Formula	Space group	Method	d_NN(Ti–Sn) [Å]	Ti–Ti nearest-neighbor distance [Å]
Ti5Sn2	C2/m	DFT (r2SCAN)	2.86	2.86